DFT results

trigonal Ba3Bi2ZnO9 (barium bismuth zinc oxide) [P-3m1] by DFT-r2SCAN -> ΔE_f -2.0 eV atom⁻¹
triclinic C14H14O2S2 [P-1] by r²SCAN+rVV10 -> bulk modulus B 12 GPa
orthorhombic BaAg2AlS4 (barium silver aluminum sulfide) [I222] by DFT-r2SCAN -> absorption cross section per unit volume of a small sphere in water from 400 to 700 nm 4.6 μm²/μm³, absorption cross section per unit volume of a small sphere in water from 700 to 1350 nm 10 μm²/μm³
cubic Gd-Tc-Ga compound Gd2TcGa6 [Fm-3m] by DFT-r2SCAN -> wavelength of the reflectance dip 450 nm, reflectivity at the bottom of the spectral dip 43 %
cubic ordered Sr0.875Ca0.125 [Fm-3m] by DFT-r2SCAN -> ħω_p (intraband, unscreened) 3.26 eV, lowest plasmon energy 4.29 eV, width of the transparent window on the high-energy side of the plasmon 0.16 eV, localised surface plasmon Q factor (−ε_1/ε_2) for 633 nm light 1.6, fraction of incident sunlight absorbed by an opaque specimen 31 %, visible transmittance T_vis at a film thickness of 10 nm 62 %
orthorhombic La-Cu-Au compound La2CuAu [Pmc2_1] by DFT-r2SCAN -> La 5d PDOS per atom integrated over occupied states 2.3, E_F-referenced center of mass of the occupied La 5d partial DOS -1.88 eV, La 4f PDOS per atom integrated over occupied states 0.1, E_F-referenced center of mass of the occupied La 4f partial DOS -1.92 eV, Cu 3d PDOS per atom integrated over occupied states 9.7, E_F-referenced center of mass of the occupied Cu 3d partial DOS -3.11 eV
monoclinic AuAsP2O8 [C2/m] by DFT-r2SCAN -> ΔE_hull 49 meV per atom, atomisation energy per atom 4.60 eV atom⁻¹, ρ 4.67 g/cm3, formation energy E_f calculated with spin–orbit coupling (SOC) -1.613 eV atom⁻¹
Zn2InPN4 [Pmn21] by r²SCAN shifted to the HSE06 gap -> long-wavelength limit of the optical refractive index n_∞ 2.22, high-frequency dielectric constant ε_∞ 4.94, n at 589 nm 2.29, static electronic birefringence 0.043, birefringence value (Δn) at λ = 589 nm 0.053, ν_d 24
rhombohedral Mg2ZnIrO6 (magnesium zinc iridium oxide) [R3] by DFT-r2SCAN -> dE_g/dP -4.7 meV/GPa, calculated ∂E_g/∂(ln V) 0.68 eV, calculated derivative of the smallest direct gap with respect to ln V 1.56 eV, fractional change in magnetic moment per fractional change in volume 0.26, bulk modulus of elasticity 146 GPa
Rb3SrNp2O9 [P-3m1] by DFT-r2SCAN -> average volume per atom 17 Å^3/atom
tetragonal KTlRuF6 (potassium thallium ruthenium fluoride) [I-4m2] by DFT-r2SCAN -> magnetic moment 0.0 Bohr magnetons per atom
tetragonal Sc2NbRh5B2 (scandium niobium rhodium boride) [P4/mbm] by DFT-r2SCAN -> reflectivity at 450 nm 51 %, reflectivity at 550 nm 51 %, reflectivity at 633 nm 50 %, reflectivity at 650 nm 50 %